the gas-phase dissociative ionization e⁻ + Mo(tBu)Cl5 → Mo(tBu)Cl4⁺ (as loosely held pieces) + Cl + 2 e⁻ was studied in B2GP-PLYP-D3(BJ)//ωB97X-D3(BJ) (remark: not checked against measurements; the neutral has a lower form), where its thermochemical reaction threshold ΔE(0 K) equals 8.84 eV.

dissociative ionization of gas-phase IrS2 by electron impact to give IrS⁺ + S + 2e⁻ was studied in r²SCAN-D4//ωB97X-D3(BJ) (remark: not checked against measurements), where its thermochemical reaction threshold ΔE(0 K) equals 13.28 eV.

Within ωB97M-V/SMD//B3LYP-D4, the second transition state in the aqueous cleavage of the Si-O bond of SiH-O at a corner of the cage Si4O6, whose other corners bear H (a cluster model of hydrogen silsesquioxane) by water (helped by H3PO4) (3 further explicit waters, etchant at 1 mol/L, associative path; at this point: Si-O forms) is found to have a WBI of the Si–O bond to the leaving group of 0.61, a partial charge on the central Si from IAO population analysis of 1.58 e, a net atomic charge of the leaving O from IAO population analysis of -1.00 e and a Wiberg index of the developing Si···O bond of 0.07.

A Cl atom (bonded to Mo, and to Ge of the surface) of intact adsorbed MoO2Cl2 on clean (100) surface of germanium with p(2×2) ordering of buckled dimers (adsorbed at an areal density of 0.78/nm²) was studied in r²SCAN on r²SCAN+rVV10 geometries, where its Bader charge on Cl in the ground state equals -0.55 e, its Bader charge on core-ionised Cl, counting the hole's positive charge equals 0.02 e and its adsorbate Bader electron gain in the core-hole state (overstates charge transfer) equals 0.36.

Within transition-state theory on ωB97M-V//r²SCAN+rVV10, the reaction MoO2Br* + H2 → MoHOBr(OH)* on a-Si3N4 (4.3 NH2/nm², 4.3 NH/nm²) after the reaction N-H* + MoO2Br2 → N-MoO2Br* + HBr (at a gas pressure of 10 Pa, in a 1.16 nm² simulation cell) (remark: not checked against measurements; a lower path may exist; its edge-sharing tetrahedra may be unusually reactive; one patch of a glass that a learned potential made; the precursor's own reaction is doubtful; the product can fall back, so it assumes a further step that takes 1 s; the slab has a lower form; with estimated vibrations) is found to have a log10 of the site-normalised net rate (s⁻¹) at 150 °C, parallel reactions not considered of -22.9, a log10 of the site-normalised net rate (s⁻¹) at 250 °C, parallel reactions not considered of -18.2, a log10 of the site-normalised net rate (s⁻¹) at 350 °C, parallel reactions not considered of -16.7 and a log10 of the site-normalised net rate (s⁻¹) at 450 °C, parallel reactions not considered of -16.0.

Within DD-r²SCAN, the H–F complex (H_i–F_O) in alpha-quartz silicon dioxide (ground-state structure at each charge state q) (remark: the pair may not be bound; not checked against measurements) is found to have a ΔV_rel (q = +2, EF = EV) of -8.0 Å³, a relaxation volume for q = +2, EF at the CBM of 33.4 Å³, a linear strain dependence of the formation energy under in-plane biaxial tension on (001), defect charge +2, Fermi level pinned at the valence band edge of 33 meV/%, a rate of change of the formation energy with uniaxial-stress tensile strain along [100], q = +2, Fermi energy at the valence band edge, lowest value over orientations of -12 meV/% and a max ∂E_form/∂ε for [100] uniaxial stress, tension positive, maximum taken over orientations, charge state q = +2, εF = VBM of 56 meV/%.

The initial uptake of dicarbonyl(methylcyclopentadienyl)(nitrosyl)molybdenum with no inhibitor on TiN(111) with a full O layer on the sites of the next N layer and one third of the O terminated by H, versus amorphous SiO2 (4.1 OH/nm²) (precursor pressure of 10 Pa) was studied in transition-state theory on rev-vdW-DF2//r²SCAN+rVV10 (no better than guessing on published processes) (remark: this method missed its lab check on sticking probabilities; first steps on ideal surfaces, not a film's selectivity; one patch of a glass that a learned potential made; the slab has a lower form; this approach missed its lab check on selectivity; uptake on oxidised TiN may be too low), where its log₁₀(r(oxidised TiN)/r(SiO2)), T = 150 °C equals 0.4, its log₁₀(r(oxidised TiN)/r(SiO2)), T = 250 °C equals 0.2 and its log₁₀(r(oxidised TiN)/r(SiO2)), T = 350 °C equals 0.0.

Within r2SCAN, an Al interstitial defect (Al_i) in tetragonal lead titanium oxide in P4mm (remark: a lower state may be missing) is found to have a number of unpaired electrons (q = +3) of 0.0 and a number of unpaired electrons (q = +2) of 1.

substitutional Mo on one Si site 4.4 Å below the Si-terminated (112) surface of tetragonal WSi2 was studied in rev-vdW-DF2, where its Δz of Mo from the topmost clean-surface atoms (positive outward) equals -3.75 Å, its Mo displacement from the ideal lattice site equals 0.66 Å, its shortest Mo–W distance equals 2.49 Å, its shortest Mo–Si distance equals 2.63 Å, its Mo Bader charge equals 0.29 e and its maximal displacement magnitude among host atoms equals 0.50 Å.

the reaction SiCl2I* → SiCl2* + I* on Mo/Si-terminated tetragonal MoSi2(110) was studied in harmonic transition-state theory on r²SCAN+rVV10//rev-vdW-DF2 (remark: the same calculation in rev-vdW-DF2 missed its lab check on barriers), where its log10 k_fwd (s⁻¹) at 200 °C equals 12.6, its log10 k_fwd (s⁻¹) at 300 °C equals 12.6, its log10 k_fwd (s⁻¹) at 400 °C equals 12.6 and its log₁₀(k_−1/s⁻¹), reverse step, per site with θ = 1 for each reacting adsorbate, T = 300 °C equals 12.5.

Within r²SCAN+rVV10//rev-vdW-DF2, the Co–F bond cleavage CoF* → Co* + F* on the Co/Si-terminated (100) face of CoSi (remark: the same calculation in rev-vdW-DF2 missed its lab check; the energy of spin polarization is rev-vdW-DF2's; the saddle has no imaginary mode on a rigid slab; the slab's lower magnetic state isn't used) is found to have an activation energy from the adsorbed reactant of 0.72 eV.

Within r²SCAN+rVV10, the reaction Si-N + H2O → Si-OH + H-N of one molecule with one Si-N bond in hydrogenated amorphous silicon carbonitride (SiCN:H) with 39% H (modelled as Si36N22C28H54) (at one 1.75 Å bond picked for a low transition state, with the attacked Si bonded to 1 H and 3 N, and the leaving N to 3 Si at angles of 113° and 122° to the bond, in the product) (remark: the glass is a bond-switching model) is found to have a partial charge of the attacked silicon from Bader analysis of 3.04 e, a net atomic charge of the leaving N from Bader analysis of -1.95 e, a q_Bader(O of the molecule) of -1.46 e and a net atomic charge of the transferred H from Bader analysis of 0.41 e.

The reaction NH3(g) → NH2* + H* (dissociative adsorption) at two neighbouring rebonded atoms at a step's foot (bare Si and bare Si) on otherwise hydrogen-terminated Si(001) 2x1 surface with rebonded SB-type steps (lateral cell area of 4.73 nm²) was studied in r²SCAN+rVV10 (remark: this method missed its lab check on barriers), where its barrier height referenced to the adsorbed state equals 0.35 eV, its transition state energy with respect to the isolated reactants equals -0.97 eV and its reverse activation barrier Ea(rev) equals 1.59 eV.

the first transition state in the aqueous cleavage of the B-O bond of [B(OH)F2-OSiH3]⁻ (a cluster model of borosilicate glass) by HF2⁻ (3 further explicit waters, etchant at 1 mol/L, dissociative path; at this point: B-O breaks and H transfer) was studied in ωB97M-V/SMD//B3LYP-D4 (remark: continuum solvation is poor at so high a charge), where its WBI of the B–O bond to the leaving group equals 0.16, its partial charge on the central B from IAO population analysis equals 1.07 e and its net atomic charge of the leaving O from IAO population analysis equals -0.88 e.

Within RPBE//rev-vdW-DF2, the reaction SiClI3* → SiClI2* + I* on Si-terminated CoSi2(111) (remark: not checked against measurements) is found to have a ΔEr (each adsorbed species calculated separately) of -1.01 eV.

the aqueous cleavage of the Si-H bond of Si(OH)-H on an edge of a ten-atom cage cut from silicon and capped with H, as on a (100) face (a cluster model of silicon) by HF2⁻ (associative attack at 1 molar etchant, with 3 more water molecules included explicitly) was studied in LC-ωPBE-D3(BJ)/SMD//B3LYP-D4 (remark: this method missed its lab check), where its overall free-energy barrier ΔG‡ (25 °C, largest climb from the reactants or any earlier minimum) equals 79.7 kJ mol⁻¹ and its lg(k/s⁻¹) per bond from Eyring theory at 25 °C and c(etchant) = 1 mol/L equals -1.2.

Within PBEsol + Landauer transport, Ni at the Σ5 (310)[001] symmetric tilt grain boundary in fcc Cu (substituting for Cu, 2.47 solute atoms per nm²) (remark: the same calculation in r2SCAN missed its lab check on pure metals' clean boundaries; the solute hardly binds there; the solute's site lies off the boundary plane) is found to have a solute contribution to the specific grain boundary resistance of 0.040 fΩ m², a specific resistance (resistance × area) of 0.192 fΩ m², an average probability of electron reflection of 18.0 % and a Landauer conductance per unit cross-sectional area of 0.9403 ×10¹⁵ S/m².

Within r²SCAN with semicore states, an O atom (bonded to 1 In, 1 Ga and 2 Zn at 1.91 to 2.23 Å) in InGaZnO4 (amorphous, quench rate = 270 K/ps) (non-defective cell, melt-quench realization 4) (remark: such values missed their lab check; a learned potential made the glass) is found to have a ¹⁷O C_Q of -1.75 MHz.

Antisite disorder in Pd2Si in P-62m (long-range order parameter 0.90, where 1 is ordered and 0 random) was studied in PBEsol (remark: a cell changed shape, which a film might not allow), where its typical Si–Si NN distance equals 3.30 Å, its typical nearest-neighbor distance from Si to Pd equals 2.39 Å and its typical Pd–Pd NN distance equals 2.77 Å.

zinc blende GaN with Sc on 25% of the cation sites (stress-free, one quasi-random Ga36Sc12N48 cell) was studied in r²SCAN+rVV10 (remark: not checked against measurements), where its energy above the wurtzite phase equals 51.9 meV per formula unit.

Within HSE06-D3(BJ)//r²SCAN+rVV10, the reaction O-H* + SiH2(NHtBu)2 → O-SiH2(NHtBu)* + tBuNH2 (first ligand exchange) on hydroxylated alpha-Al2O3 (0001) surface with 15.3 bridging OH groups per square nanometre (lateral cell area of 1.37 nm²) (remark: r2SCAN+rVV10 missed its lab check on barriers; a higher saddle may lie on the way) is found to have a barrier height referenced to the adsorbed state of 0.99 eV, a transition state energy with respect to the isolated reactants of -0.22 eV, an activation energy of the reverse reaction starting from the adsorbed products of 1.28 eV and an overall kinetic barrier for reaction and desorption (largest cumulative climb between any state and a later one) of 0.99 eV.

Within transition-state theory on RPBE with r²SCAN+rVV10's prefactor, one molybdenum adatom on a 1×1 commensurate silver overlayer two atomic layers thick on W(110) (remark: not checked against measurements; the added element's arrangement is assumed; the prefactor is assumed, and may be tenfold off) is found to have an adatom-surface atom exchange rate per path at 25 °C of 59000 s⁻¹, an adatom-surface atom exchange rate per path at 100 °C of 1.9e+06 s⁻¹, an adatom-surface atom exchange rate per path at 250 °C of 1e+08 s⁻¹ and an adatom-surface atom exchange rate per path at 400 °C of 9.4e+08 s⁻¹.

HCl/m-HfO2(-111) at a coverage of 5.3 HCl per nm², starting from the clean surface (A = 1.31 nm² per surface cell) was studied in HSE06//r²SCAN+rVV10 (remark: a rebuilt layer, which a real surface needn't reach), where its valence band edge of the top half of the slab, referenced to the vacuum level equals -8.20 eV and its lowest unoccupied state in the upper half of the slab, referenced to the vacuum level equals -2.76 eV.

Within r²SCAN+rVV10, a free-standing (111) film of 5 cation layers cut from polar orthorhombic (Pca21) Hf0.5Zr0.5O2 (polar axis c, Hf and Zr in alternate planes, 1×2 cell, with 3 × (OH⁻ added on the positive face and H⁺ added on the negative face) per 91 Å² cell) (remark: not checked against measurements) is found to have a total energy of the corresponding bulk phase relative to the bulk m-phase (P21/c) of 38.7 meV per cation.

The reaction Hf* + 4 F* + SiBr4(g) → Hf vacancy + HfF3Br(g) + SiFBr3(g) at a top Hf atom (originally bonded to 6 F) on amorphous HfF4 (A = 1.39 nm² per surface cell) was studied in RPBE//r²SCAN+rVV10 (remark: r2SCAN+rVV10 missed its lab check on which materials etch; one site of one small amorphous model), where its overall reaction energy per removed atom equals 0.47 eV.

Within harmonic transition-state theory on optB88-vdW//rev-vdW-DF2, the surface reaction NH3(ads) + F(ads) → NH2(ads) + HF(ads) on Al/Ir-terminated IrAl(110) (remark: the same calculation in rev-vdW-DF2 missed its lab check on barriers; a lower minimum lies just before the saddle) is found to have a log10 of the forward reaction rate per site in s⁻¹ at unit coverages and 200 °C of 0.7, a log10 of the forward reaction rate per site in s⁻¹ at unit coverages and 300 °C of 2.6 and a log10 of the forward reaction rate per site in s⁻¹ at unit coverages and 400 °C of 3.9.

Within r2SCAN, F on O's site in amorphous In-Ga-Zn oxide (In:Ga:Zn = 3:1:1) (at an O site originally bonded to Ga at 2.00 Å, In at 2.19 Å, In at 2.32 Å, In at 2.34 Å, Fermi level at the conduction band minimum, against ½F2 and ½O2) (remark: a learned potential made the glass; not checked against measurements; one site in one model) is found to have a defect formation energy E^f[X^q] for q = +1 of -1.35 eV.

Within PBE0-D3(BJ)/SMD//B3LYP-D4, the aqueous oxidation of the In-As bond of In(OH)2(H2O)-AsH2 (a cluster model of InAs) by H2O2 with H3O⁺ (3 further explicit waters, etchant at 1 mol/L, its parts already together, multistep oxidation) (remark: this method missed its lab check; the change with temperature is unreliable; B3LYP-D4 and ωB97M-V disagree, so the saddle may be misplaced; the metal has fewer neighbors than in many solids, so may react far more easily than its film; the metal may hold too few waters; ωB97M-V's barriers on metals are below measured ones) is found to have a per-bond log10 TST rate (rate in s⁻¹) for 1 M preassociated etchant at T = 80 °C of -1.8.

a free pair of neutral krypton and lanthanum atoms (lowest-lying state found, unrestricted orbitals) was studied in scalar-relativistic r²SCAN, where its twice the total spin projection (2S_z) at 0.35 Å equals 1, its twice the total spin projection (2S_z) at 0.4 Å equals 3, its twice the total spin projection (2S_z) at 0.45 Å equals 1, its twice the total spin projection (2S_z) at 0.5 Å equals 1, its twice the total spin projection (2S_z) at 0.6 Å equals 7 and its twice the total spin projection (2S_z) at 0.7 Å equals 1.

the reactant complex of the gas-phase oxidative addition Rh(C2H4)Cp + NH3 → RhH(C2H4)(NH2)Cp (total electron spin 0) was studied in r²SCAN-D4//ωB97X-D3(BJ) (remark: not checked against measurements), where its enthalpy relative to the separated reactants at 298 K equals -109.6 kJ mol⁻¹.

diffusion of the Si self-interstitial along the coincidence interface of Si-terminated CoSi2(111) with N-terminated wurtzite AlN(000-1) (9:13 supercell match, relative rotation 13.9°, with the strain (0.7% and 0.7%) applied to AlN) was studied in PBEsol (remark: the same calculation in r2SCAN missed its lab check; an idealized interface; the defect's lowest form includes an antisite, and might come apart), where its migration barrier along the easiest direction, referenced to bulk equals -1.24 eV and its migration barrier in the easiest direction minus the bulk's, plus the segregation energy equals -2.87 eV.

Within LDA, (Al, Ta) co-doped rutile TiO2 with 4 Al and 4 Ta on Ti sites in 8 formula units (lowest arrangement found, stress-free, space group P-421m, the ideal rutile cell's axes a ≤ b, single domain at 0 K and fixed strain) (remark: the same calculation in r2SCAN+rVV10 missed its lab check; undoped rutile TiO2 comes out much too soft) is found to have a dielectric constant along b between fields of ±1 MV/cm of 30.9, an induced polarisation along the b axis at 1 MV/cm of 2.65 μC/cm2 and a volumetric capacitive energy density at 1 MV cm⁻¹ along b of 1.33 J/cm³.